Calculated properties

Task: estimate the DFT-PBE result for the (11-20) surface of InGa4Sb5 in R3m (8.8 Å film).
Answer: ionization potential (IP) 4.53 eV

Task: estimate the DFT-PBEsol result for InGaBP3 (11-20) in P3m1 (3.7 Å thin film).
Answer: ionization potential (IP) 5.52 eV